First-principles data

Within r²SCAN, the (101) surface of Nb4Sn3 [I4/mmm] (10.6 Å film) is found to have a mean distance to the nearest neighbour of 2.814 Å, a distance between the film's outermost nuclei of 9.710 Å and a shortest distance between two atoms of 2.665 Å.
BaSr$_{3}$O$_{3}$ [R3m] was studied in evGW@r2SCAN, where its theoretical band gap equals 0.94 eV.